Simulation summary

monoclinic ZrO₂, C in an interstitial position, net spin moment: 1 μB for charge -1, 0 μB for charge -2, metastable defect configuration for charge -2 | HSE06 hybrid DFT (remark: one charge is never the lowest (negative U); the host also self-traps holes; such values missed their lab check) | full width at half maximum of the emission band at 0 K for hole capture at charge -2: 0.57 eV
gas-phase formation of ZrClF₃ and BCl₂F from ZrF₄ and BCl₃ via ligand exchange | r2SCAN-D4//ωB97X-D3(BJ) (remark: not checked against measurements) | ΔH_TS (298 K, singlet, step 2 of 2, vs. separated reactants): -41.7 kJ/mol
ZrSiO4 (I41/amd), vacancy of Zr, charge -1, spin 1/2, about C1 symmetry, nucleus: O with 1 Si at 1.61 Å and 2 Zr at 2.14 to 2.29 Å, 2.75 Å from the atom with the most spin | PBEsol on HSE06 geometries (remark: this charge is never the stable one; the state is in doubt) | isotropic hyperfine interaction with the oxygen-17 nucleus: -0.35 MHz | anisotropic ¹⁷O hyperfine coupling constant b (A∥ = a + 2b): -5.98 MHz | ¹⁷O nuclear quadrupole coupling e²Qq/h: -2.19 MHz | net unpaired spin inside the atomic Voronoi polyhedron: 0.035 electrons
HfO₂(001) (monoclinic, hydroxylated, bridging OH at 7.6 nm⁻²), C atom (in C7H11HfN; bonded to H, 2 C and Hf; one of 5 alike) of the adsorbed product of the step O-H* + O-Hf(C5H5)(NMe2)2* → (O)2Hf(C5H5)(NMe2)* + HNMe2 (earlier: HfCp(NMe2)3 binds at O-H and loses NMe2 as HNMe2), adsorbed at a surface density of 0.95 × 10¹⁴ per cm² | HSE06 ΔSCF on r2SCAN+rVV10 geometries (remark: not checked against measurements; the product may have lower forms) | ΔE_B(C 1s) vs. C bonded to H, 2 C and Hf in HfCp(NMe2)3(g): -0.10 eV
Si₀.₅Ge₀.₅(100)-(2×1) with the dangling bond of every dimer atom saturated by one Cl, surface Cl atom (bonded to Si, and to Hf of the adsorbate; 0.9 Å below the adsorbate-free surface's top heavy atom) beside intact adsorbed Hf(NMe2)4, adsorbed at a surface density of 0.82 × 10¹⁴ per cm² | r2SCAN on r2SCAN+rVV10 geometries (remark: one random arrangement of the alloy; at best metastable, as a reacted form is lower) | net Bader charge of the chlorine atom in the ground state: -0.74 e | Bader charge on Cl in the core-hole state, including the charge of the hole: -0.07 e
Al1 N1, Au substitutional on Al, charge -1, spin 1/2, about C3v symmetry, nucleus: Al with 4 N at 1.84 to 1.91 Å, 3.09 Å from the atom with the most spin, mean of 3 alike | PBEsol on HSE06 geometries | quadrupole coupling constant C_Q(²⁷Al): -2.99 MHz | net unpaired spin inside the atomic Voronoi polyhedron: 0.006 electrons
IrAl (Pm-3m), Na migration by the vacancy mechanism, on Al's site, paired with a vacancy of Al | optB86b-vdW on r2SCAN geometries (remark: not checked against measurements; may not be converged with the cell's size) | impurity–vacancy binding energy (positive if attractive): -0.29 eV
Si, Ge at a substitutional site complexed with Te at a substitutional site, total magnetization (μB): 1 for q = +1, 0 for q = 0 | HISS (remark: depends on the cell's size; such barriers missed their lab check, and real ones can be far lower) | E_b (Marcus), electron capture, q = +1: 0.18 eV
β-Ga2O3 (C2/m), vacancy of Ga next to interstitial H, on the Ga site with 4 O neighbours at a mean 1.84 Å, net spin 2 μB at charge 0 and 1 μB at charge -1, in a metastable form at charge 0 | DD-r2SCAN (remark: one charge is never the lowest (negative U); the spin is unsure; the carrier changes its orbital on the way; the host also self-traps holes; such barriers missed their lab check, and real ones can be far lower) | Marcus activation energy for hole capture by the defect in charge state -1: 0.02 eV
nitrided SiO2 on the polar faces of 4H-SiC, C atom (bonded to 4 Si at 1.81 to 1.90 Å; 2.6 Å from the defect's centre; 4.0 Å into the 4H-SiC from the interface at the Si face (0001) of 4H-SiC) at interstitial H (charge +1; 2.0 Å into the 4H-SiC from the interface at the Si face (0001) of 4H-SiC) in a stack | HSE06 ΔSCF (remark: atoms' shifts narrowly missed their lab check; one small model of the interface) | C 1s binding energy minus its average over interior sites of the 4H-SiC without the defect: 0.50 eV
HfZrO4 (Pc), S on O's site, polar orthorhombic phase, Hf and Zr in alternate (001) planes, charge -1, spin 1/2, on the O site with 1 Hf and 2 Zr at a mean 2.11 Å, about C1 symmetry, nucleus: Zr with 6 O at 2.10 to 2.38 Å and 1 S at 2.37 Å, with the most spin | PBEsol on HSE06 geometries | net unpaired spin inside the atomic Voronoi polyhedron: 0.302 electrons
Y segregant at the Σ11 (113)[1-10] STGB in fcc Cu, one solute per 0.85 nm² of boundary area | DFT (PBEsol) (remark: only its sign in r2SCAN was checked against measurements) | Δ(2γ_int) per solute atom in the Rice-Wang model, solute at its most stable site on either fracture surface (negative = embrittling): -1.26 eV
fivefold-coordinated site on GaF₃(01-12), reaction Ga* + NMe3(g) → Ga(NMe3)* at a top Ga atom (originally bonded to 5 F), 2.01 nm² slab cell | r2SCAN+rVV10 (remark: not checked against measurements) | reaction energy for uptake of the ligand: -2.11 eV
a single W adatom on Ir(111) under 1.5% of biaxial tension | transition-state theory on RPBE with r2SCAN+rVV10's prefactor (remark: not checked against measurements) | Γ_hop per path in the easiest direction at 25 °C: 23 s⁻¹ | Γ_hop per path in the easiest direction at 100 °C: 3900 s⁻¹ | Γ_hop per path in the easiest direction at 250 °C: 1.4e+06 s⁻¹ | Γ_hop per path in the easiest direction at 400 °C: 3.5e+07 s⁻¹
cubic Ag (Fm-3m, cubic), dissolved Os | optB86b-vdW on r2SCAN geometries (remark: the same calculation in r2SCAN missed its lab check on differences between solutes) | equilibrium activation energy for diffusion by the vacancy mechanism, relative to its most stable site: 2.49 eV
tetragonal rutile SnO₂, Ni substitutional on Sn, most stable geometry for each charge state | HSE06 hybrid DFT (remark: not checked against measurements) | relaxation volume of the defect with charge 0: -10.6 Å³ | formation energy sensitivity to equibiaxial tensile strain in the (001) plane for the defect with charge 0, ∂E_form/∂ε: 144 meV/% | ∂E_form/∂ε for [100] uniaxial loading with free lateral relaxation, tensile strain positive, charge 0: 30 meV/%
adsorbate-free W(110), intact adsorbed trimethyl(pyrrolidino)silane, adsorbed at a surface density of 0.88 × 10¹⁴ per cm² | r2SCAN on r2SCAN+rVV10 geometries | work function with the adsorbate present: 3.38 eV
amorphous Ga-Zn mixed oxide with a molar Ga-to-Zn ratio of 1:2, O atom (bonded to 4 Zn; 2.63 Å from the defect) at an O vacancy holding two H (charge 0; as two H on metals; the missing O was bonded to 1 Ga and 3 Zn; nearest metals Ga at 1.7 Å, Zn at 2.2 Å, Zn at 2.4 Å, Zn at 2.5 Å and Zn at 3.3 Å) | r2SCAN meta-GGA (remark: not checked against measurements; a learned potential made the glass; includes a lasting rearrangement of the glass; with the core hole its sign may differ) | initial-state O 1s binding energy relative to the average for oxygen in the defect-free film: -0.32 eV | initial-state O 1s core-level binding energy shift relative to the same atom in the defect-free structure: 0.38 eV
cubic S3 Se1 Zn4 (P-43m, cubic), Y substitutional on Zn, chemically ordered alloy | DD-RSH-CAM (remark: a charge may not be stable; this method missed its lab check) | donor level (+/0) above E_v: 3.46 eV | donor level (+/0) below E_c: 0.24 eV | acceptor level (0/−) above E_v: 3.48 eV | acceptor level (0/−) below E_c: 0.22 eV
m-phase HfO₂(001) on an amorphous SiO₂ layer, O atom (bonded to 4 Hf at 2.06 to 2.26 Å; 2.6 Å from the defect's centre; 2.4 Å into the monoclinic HfO2 from the interface) at an O vacancy (charge -2; 3.5 Å into the monoclinic HfO2 from the interface) in a stack | HSE06 ΔSCF (remark: atoms' shifts narrowly missed their lab check; one small model of the interface) | O 1s BE shift vs. the same atom without the defect: -0.40 eV
tetragonal Al1 Ti1 (P4/mmm, tetragonal), CuAu-type (L1_0), balanced biaxial tension within (110), zero stress normal to the plane | r2SCAN meta-GGA (remark: past the first instability in r2SCAN) | relative volume change at 6% biaxial strain: 8.6 % | relative volume change at 8% biaxial strain: 11.8 % | relative volume change at 10% biaxial strain: 15.1 % | relative volume change at 12% biaxial strain: 18.6 % | relative volume change at 14% biaxial strain: 22.0 % | relative volume change at 16% biaxial strain: 25.4 %
surface reaction CH₃CH₂OH_ads → CH₃CHOH_ads + H_ads on Rh(111) with 3.0 × 10¹⁴ cm⁻² of preadsorbed PF₃, slab cell with a surface area of 1.01 nm² | r2SCAN+rVV10//rev-vdW-DF2 (remark: the same calculation in rev-vdW-DF2 missed its lab check on clean surfaces' barriers; the slab's lower magnetic state isn't used) | E_a from the adsorbed reactant: 0.63 eV | E_a,rev (from separately adsorbed products): 0.88 eV | E_TS(covered) − E_TS(clean), both relative to the gas phase: -0.21 eV
gaseous ZrH(vinyl)3, name: hydridotrivinylzirconium | ωB97M-V//ωB97X-D3(BJ) | cation relaxation energy (E_rearranged − E_neutral geometry): -3.40 eV
orthorhombic Mo1 N1 (Pnma, orthorhombic), interstitial S diffusion, in its stable configuration S displaces N and occupies its site, along [010], where diffusion is fastest, H₂S and H₂ partial pressures of 1 bar each, dilute limit assumed, compound formation neglected | RPBE + harmonic transition-state theory on rescaled r2SCAN geometries and vibrations (remark: not checked against measurements; the defect's cell may have distorted, which slightly raises its energy; the small cell strains the interstitial, raising its energy; the barrier along one axis is at rougher settings; a lower path may have been missed) | log10 P (permeability in atoms/m/s, T = 100 °C): -98.3 | log10 P (permeability in atoms/m/s, T = 400 °C): -45.9 | log10 P (permeability in atoms/m/s, T = 800 °C): -21.5
reaction NiCp(NO)* → Ni(cyclo[CCHCHCHCH])(NO)* + H* on Ni-terminated δ-Ni2Si(100) (axes b < a < c) precovered with 4.8 I per nm², slab cell with a surface area of 1.05 nm² | RPBE//rev-vdW-DF2 (remark: the reactant is unbound in this method, so this means little) | E_a from the adsorbed reactant: 1.11 eV
α-cristobalite SiO₂(101) with 4.9 Q³ silanols/nm², C atom (in C5H7NiO2; bonded to O and 2 C; one of 2 alike) of the adsorbed product of the step O-H* + Ni(acac)2 → O-Ni(acac)* + Hacac, adsorbed at a surface density of 0.61 × 10¹⁴ per cm² | r2SCAN ΔSCF on r2SCAN+rVV10 geometries (remark: not checked against measurements; the product may have lower forms) | core-level C 1s binding-energy shift (relative to C bonded to O and 2 C in gaseous Ni(acac)2): 0.81 eV | initial-state part of the C 1s shift (relative to C bonded to O and 2 C in gaseous Ni(acac)2): 1.08 eV | final-state (screening) part of the C 1s shift (relative to C bonded to O and 2 C in gaseous Ni(acac)2): -0.27 eV
bare, unpassivated (001) surface of the C54 polymorph of TiSi₂, Ti atom (in C6H18N3Ti; bonded to 3 N and H, and to 2 Si of the surface) of reacted TiCp(NMe2)3 (split into C6H18N3Ti (on Si and Ti) and C5H5 (on Ti)), adsorbed at a surface density of 0.64 × 10¹⁴ per cm² | r2SCAN ΔSCF on r2SCAN+rVV10 geometries (remark: its lab check passed, but had no case like this; the thin slab distorts; the surface is metastable, as it has a lower form; other products may be lower; less sure for a transition metal in a compound) | ΔBE(Ti 2p3/2) vs. the substrate peak: 1.15 eV | Ti 2p3/2 initial-state shift vs. the substrate line: 1.57 eV | Ti 2p3/2 XPS shift due to final-state effects, measured from the substrate's own peak: -0.42 eV
amorphous InGaZn₄O₇ with an amorphous Al₂O₃ overlayer, O vacancy with added N (charge -1; 2.1 Å into the amorphous InGaZn4O7 from the interface; nearest its centre are N at 0.0 Å, Zn at 1.9 Å and Zn at 1.9 Å) in a stack | PBEsol on HSE06 geometries (remark: atoms' shifts narrowly missed their lab check; one small model of the interface) | change in Zn 2p binding energy on introducing the defect (initial-state model, 4-atom average at 1.9 Å from the defect centre): -0.42 eV | change in O 1s binding energy on introducing the defect (initial-state model, single atom, lower in value of 2 kinds of site 2.9 Å from the defect centre): -0.49 eV | change in O 1s binding energy on introducing the defect (initial-state model, single atom, higher in value of 2 kinds of site 2.9 Å from the defect centre): -0.41 eV | defect-induced O 1s core-level binding-energy shift without final-state effects, for an individual atom 3.1 Å from the defect centre: -0.39 eV | defect-induced O 1s core-level binding-energy shift without final-state effects, for an individual atom 3.2 Å from the defect centre: -0.24 eV | change in O 1s binding energy on introducing the defect (initial-state model, 2-atom average at 3.3 Å from the defect centre): -0.27 eV
amorphous Ga-Zn mixed oxide with a molar Ga-to-Zn ratio of 2:1, O atom (bonded to 4 Zn at 1.93 to 2.06 Å), no defects, quench #7 | LAK on r2SCAN geometries (remark: such values missed their lab check; a learned potential made the glass) | ¹⁷O C_Q: 1.59 MHz
fluorinated α-Al2O3(0001), with 15.3 bridging F per nm², then modified (O replaced by 2 F: 2.9 per nm²), recoil ejection of AlF from the surface, 6.767 eV center-of-mass recoil of AlF along the outward normal, with its Al atom 1.35 Å below the highest atom and 5 Al-F bonds to the substrate, cell area 1.37 nm², T = 0 K, one trajectory | r2SCAN molecular dynamics (remark: may be off, as the trajectory didn't conserve energy well) | polar ejection angle θ of AlF₃ at the moment of escape: 34 deg | in-plane centre-of-mass kinetic energy of the AlF₃ group as it comes free: 0.19 eV | kinetic energy of AlF₃ in its center-of-mass frame as it clears the surface: 0.89 eV | lattice kinetic energy as the departing AlF₃ clears the slab: 1.31 eV | maximum substrate atom displacement at the moment of AlF₃ escape: 2.44 Å
adsorbate-free Pt(111), band of the symmetric Pt-O stretch of O bonded to three Pt (mixed with the Pt-O stretch of O bonded to Pt and Ru; one mode per cell) at the reacting site after the step RuO4 → RuO3* + O*, 1.1 nm² per periodic cell | r2SCAN+rVV10 (remark: not checked against measurements; the product may have lower forms) | IR intensity per cell with the field normal to the surface: 0.1 km/mol
cubic Al1 Ni1 (Pm-3m, cubic), He in an interstitial position, in a 1 bar helium atmosphere, barring compound formation | RPBE on rescaled r2SCAN geometries (remark: not checked against measurements) | log₁₀ solubility of He (He/host atomic ratio) at 100 °C: -70.9 | log₁₀ solubility of He (He/host atomic ratio) at 400 °C: -41.7 | log₁₀ solubility of He (He/host atomic ratio) at 800 °C: -28.2